orthorhombic Si2N2O (space group Cmc2_1, No. 36), nearest-neighbor C_N–V_O pair, charge 0, spin 1/2, about C1 symmetry, nucleus: O with 2 Si at 1.63 Å, 2.89 Å from the atom with the most spin
functional: hybrid DFT (HSE06)
p-orbital spin population in the atom's PAW sphere: 0.011 electrons

atomic C on the Si-terminated C54-TiSi2(111) surface, axes a < b < c, 1.5 C atoms/nm², most stable site
functional: BEEF-vdW on rescaled rev-vdW-DF2 geometries
remark: the same calculation in rev-vdW-DF2 missed its lab check on pure metals; the clean surface is partly reconstructed; a host atom moved far off its site
energy of adsorption per C atom from CH4 gas, releasing 2 H2 to the gas phase (negative for an exothermic reaction): 1.67 eV

clean Cu(111), reaction Hf(OtBu)4 → C16H35HfO4* + H* (by C-H scission; Hf(OtBu)4 = tetrakis(tert-butoxo)hafnium) at a full inhibitor layer of acetic acid (bound by AcOH → C2H3O2* + ½ H2; 6.7 per nm²), less one molecule per cell,, in-plane cell area 1.48 nm², pressure of the gas 10 Pa
functional: transition-state theory on rev-vdW-DF2//r2SCAN+rVV10
remark: not checked against measurements; the inhibitors move aside, over an unknown barrier; with estimated vibrations
kB T² d ln k/dT for the reaction from the adsorbed state at 250 °C: 1.90 eV
log k (base 10, k in s⁻¹) for the surface reaction from the adsorbed state at 250 °C: -6.7
log10 of the back-reaction rate constant in s⁻¹ at 250 °C: 9.7
log10 of the probability of reaction per gas-surface collision at 250 °C: -22.6

the aqueous conversion of [MoO(OH)2(H2O)3]⁺ (distorted octahedral, doublet) to [MoO(OH)2(H2O)2]⁺ (square pyramidal, doublet), balanced by liquid water
functional: r2SCAN-D4/SMD//B3LYP-D4 with no outer waters
remark: not checked against measurements
ΔG°(25 °C): 13.0 kJ/mol

extra indium atom in H-free silicon oxycarbide glass containing 9% C, in charge state +1, EF = (E_VBM + E_CBM)/2, averaged over the most favourable site per cell
functional: DD-PBE0 on r2SCAN geometries
remark: not checked against measurements; the glass is a bond-switching model
incorporation energy relative to an isolated In atom: -2.01 eV

α-cristobalite SiO2(101) with 4.9 single silanols per nm², etch step (*O)3Sn(OH) + HF(g) + H2O(g) → (*O)3SnF + H2O(g) + H2O(g) (HF replacing OH, with H2O as the proton's relay; Sn in place of the reacting Si atom), 1.63 nm² cell
functional: HSE06-D3(BJ)//r2SCAN+rVV10 with a CCSD(T) cluster correction
remark: r2SCAN+rVV10 missed its lab check on barriers; a barrierless path may exist; a higher saddle may lie on the way; the saddle covers only a later part of the step; the saddle covers only part of the step
E(TS) − E(adsorbed products): 0.13 eV

gaseous PbBr, name: lead monobromide
functional: PBE0-D3(BJ)//ωB97X-D3(BJ)
remark: not checked against measurements
vertical ionization potential: 7.38 eV
adiabatic ionization energy: 7.32 eV
electron affinity (vertical): 1.14 eV
adiabatic electron affinity (AEA): 1.30 eV
anion VDE: 1.35 eV

clean (101) surface of anatase TiO2, reaction Ti(HCOO)4* + 4 H* (on O) → Ti vacancy holding 4 H + Ti(HCOO)4(g) at a top Ti atom (originally bonded to 5 O), 1.55 nm² surface cell
functional: rev-vdW-DF2//r2SCAN+rVV10
remark: not checked against measurements; the last uptake includes an O atom's return to its site
desorption energy of the volatile etch product: 3.09 eV

amorphous HfO2 with 6.7 OH per nm², tricarbonyl(1,3-cyclohexadiene)ruthenium adsorbed, 1.19 nm² cell, gas at 10 Pa
functional: transition-state theory on ωB97M-V//r2SCAN+rVV10
remark: not checked against measurements; one patch of a glass that a learned potential made
log10(θ) at adsorption-desorption equilibrium for the intact molecule, 250 °C, reactions ignored: -4.0

extra copper atom in fluorosilicate glass (SiOF) with F content of 7%, q = 0, mean over supercells
functional: DFT (r2SCAN)
remark: the glass is a bond-switching model
Q_Bader(Cu) at the saddle point of the migration path: 0.16 e
N↑ − N↓ at the saddle point of migration: 1 Bohr magnetons
NN distance of Cu (migration transition state, TS): 2.44 Å
strain energy of the glass at the transition state of migration: 0.19 eV

dissociative electron attachment to gas-phase YI2(OH) forming OH⁻ and YI2
functional: PBE0-D3(BJ)//ωB97X-D3(BJ)
remark: not checked against measurements
0 K thermochemical limit for the reaction: 3.89 eV

amorphous MoO3, OH coverage 4.1 nm⁻² (native MoOx model), tricarbonyl(trimethylenemethane)ruthenium adsorbed on a full inhibitor layer of (dimethylamino)trimethylsilane (bound by SiMe3(NMe2) + H* → SiC3H9* + C2H7N; 2.7 per nm²), less one molecule per cell,, 1.46 nm² supercell
functional: transition-state theory on r2SCAN+rVV10
remark: not checked against measurements; a structure isn't fully relaxed; one patch of a glass that a learned potential made; with estimated vibrations
Arrhenius E_des for intact molecular desorption at 250 °C: 0.79 eV
log10 of the desorption prefactor of the molecularly adsorbed species in s⁻¹ at 250 °C: 17.6
common logarithm of k_des in s⁻¹ for the molecularly adsorbed species leaving intact at 150 °C: 8.2
common logarithm of k_des in s⁻¹ for the molecularly adsorbed species leaving intact at 250 °C: 10.0
common logarithm of k_des in s⁻¹ for the molecularly adsorbed species leaving intact at 350 °C: 11.2

a-InGaZnO4 (cooling rate 3 K/ps), O atom (bonded to 2 Ga and 2 Zn at 1.90 to 2.18 Å), quenched sample no. 3, free of defects
functional: DFT (r2SCAN)
remark: such values missed their lab check; a learned potential made the glass
¹⁷O quadrupole coupling constant (C_Q): 3.99 MHz
EFG asymmetry parameter η: 0.30

gas-phase ion-pair formation e⁻ + dmae → (CH3)2NCH2CHO⁺ + H⁻ + e⁻, parent molecule: 2-dimethylaminoethoxyl radical
functional: B2GP-PLYP-D3(BJ)//ωB97X-D3(BJ)
remark: not checked against measurements
0 K thermochemical limit for the reaction: 7.96 eV

hydroxylated wz-ZnO(0001) (5.6 μ-OH nm⁻²), N atom (in C6H18N3Zr; bonded to 2 C and Zr, and to Zn of the surface; one of 2 alike) of the adsorbed product of the step O-H* + Zr(NMe2)4 → O-Zr(NMe2)3* + HNMe2, adsorption density 0.92 nm⁻²
functional: HSE06 ΔSCF on r2SCAN+rVV10 geometries
remark: not checked against measurements; the slab has an unscreened polarization field; the product may have lower forms
core-level shift (CLS) of N 1s relative to N with 2 C and one Zr as bonded neighbours in the isolated Zr(NMe2)4 molecule: -1.98 eV

clean Ir(111), surface Ir atom (bonded to 9 Ir, and to Ga of the adsorbate; level with the adsorbate-free surface's top heavy atom) beside intact adsorbed GaCl3, adsorption density 0.98 nm⁻²
functional: r2SCAN+rVV10
remark: at best metastable, as a reacted form is lower
smallest bonded Ir–Ir distance: 2.69 Å
maximum Ir–Ir bond length: 2.78 Å
surface–adsorbate Ir–Ga bond length: 2.41 Å